First-principles data

| compound | space group | system | theory | remark | log10 of the C tracer diffusion coefficient (or its upper bound) at 2000 K with 2% C vacancies, from MD with a universal interatomic potential [cm²/s] |
|---|---|---|---|---|---|
| GdTa4C5 | R-3m, no. 166 | element: C, temperature: 2000, vacancies: 2 | PET-OMat, by classical dynamics | an upper limit | -8.18 |